DFT-PBEsol gives the band of the antisymmetric C-H stretch of CH3 bonded to C (4 modes per cell) at the reacting site before the step O-H* + (O)2Hf(NEtMe)2* → (O)3Hf(NEtMe)* + HNEtMe (earlier: Hf(NEtMe)4 binds at O-H and loses NEtMe as HNEtMe, then the grafted group loses NEtMe as HNEtMe to another O-H) on amorphous SiO2 slab bearing 4.1 OH per square nanometer of surface (in-plane cell area of 1.5 nm²) (remark: not checked against measurements; one small patch, and a learned potential made the glass; rough, from few k-points) an IR intensity per cell summed over both in-plane directions of 28 km/mol.